Simulation summary

compound & space group & system & functional & result \\
\hline
monoclinic ZnCdHg$_{2}$S$_{3}$Se & Pm & - & GGA-PBEsol & bulk modulus 61 GPa \\
B2 VTc(110) surface & - & t$_{film}$ = 8.5 Å & MACE-MPA-0 (machine-learned potential) & surface energy 2.7 J/m² \\